## ordered Hf0.5Ti0.5C in R-3m, (10-14) facet
r²SCAN results
remark: on (10−14), with the saddle 0.03 eV below the gas
NH3 dissociation barrier starting from the gas-phase molecule at the r2SCAN level: 0.00 eV

## YGeO in P4/nmm, (101) facet
r²SCAN results
remark: on (101), N next to Y, H to O
NH3 dissociation barrier starting from the gas-phase molecule at the r2SCAN level: 0.37 eV
E_a(NH3* dissociation, r2SCAN): 1.24 eV
transition-state energy E_TS for dissociative adsorption of NH3 (r²SCAN): 0.37 eV

## β-tungsten monoboride in Cmcm, (111) facet
r²SCAN results
remark: on (111), nearest to B and W
NH3 dissociation barrier starting from the gas-phase molecule at the r2SCAN level: 0.31 eV
E_a(NH3* dissociation, r2SCAN): 1.54 eV
transition-state energy E_TS for dissociative adsorption of NH3 (r²SCAN): 0.31 eV
E_FS(NH3 dissociation, adjacent fragments, r²SCAN): -0.39 eV

## CaHfZr2C2N2 in R3m, (01-18) facet
r²SCAN results
remark: on the first side of (01−18), with the saddle 0.27 eV below the gas
NH3 dissociation barrier starting from the gas-phase molecule at the r2SCAN level: 0.00 eV

## TiFe3Co8Ge4 in Pm-3m, (110) surface
r²SCAN results
remark: on the TiFeCo4Ge2 side of (110), with the saddle 0.36 eV below the gas
NH3 dissociation barrier starting from the gas-phase molecule at the r2SCAN level: 0.00 eV

## CrB-type PrNi, (010) facet
r²SCAN results
remark: on (010), with the saddle 0.01 eV below the gas
NH3 dissociation barrier starting from the gas-phase molecule at the r2SCAN level: 0.00 eV

## BeAl4As4Te in Imm2, (100) facet
r²SCAN results
remark: on (100), with the saddle 0.68 eV below the gas
NH3 dissociation barrier starting from the gas-phase molecule at the r2SCAN level: 0.00 eV

## Heusler Co2TiGe, (110) facet
r²SCAN results
remark: on (110), with the saddle 0.40 eV below the gas
NH3 dissociation barrier starting from the gas-phase molecule at the r2SCAN level: 0.00 eV

## La18OTe35 in Pm, (001) facet
r²SCAN results
remark: on the OTe8 side of (001), with the saddle 0.56 eV below the gas
NH3 dissociation barrier starting from the gas-phase molecule at the r2SCAN level: 0.00 eV